Simulation summary

PBE run on AlMoNbC (P-6m2, no. 187), Vac_Nb⁰, 32-atom cell, chemical potentials of the pure elements finished: defect formation enthalpy ΔH_f = 3.19 eV
PBEsol run on Mg6SiGe2 (Immm, no. 71), H_i⁰, 36-atom cell, chemical potentials of the pure elements finished: defect formation enthalpy ΔH_f = 0.83 eV
PET-OMat-S+D3(BJ) (machine-learned potential) run on InGaAlP3 (Cm), neutral Al vacancy, 36-atom cell, from the pure elements finished: defect formation enthalpy ΔH_f = 4.75 eV
r²SCAN+rVV10 run on Pd4S (tetrapalladium sulfide) (P-421c, no. 114), Pd_S⁰, Pd-rich limit, 40-atom supercell (remark: doubtful: it includes the strain energy of another functional's geometry) finished: defect formation enthalpy ΔH_f = 2.16 eV
MACE-MPA-0 (machine-learned potential) run on β-tin(IV) nitride, Li_i⁰, N-rich limit, 28-atom supercell finished: defect formation enthalpy ΔH_f = -0.96 eV
PBE run on ZrHf3O8 (P-42m, no. 111), Vac_Hf⁰ (site 2 of 2), 24-atom cell, chemical potentials of the pure elements (remark: doubtful: it includes the strain energy of another functional's geometry) finished: defect formation enthalpy ΔH_f = 16.34 eV
r2SCAN run on Mo2CB (R-3m, no. 166), B_i⁰, 28-atom cell, chemical potentials of the pure elements (remark: doubtful: it includes the strain energy of another functional's geometry) finished: defect formation enthalpy ΔH_f = 1.00 eV
MACE-MPA-0 (machine-learned potential) run on AlIn2N3 (Cmc21, no. 36), Vac_N⁰ (next to 2 Al), 24-atom cell, chemical potentials of the pure elements finished: defect formation enthalpy ΔH_f = 2.65 eV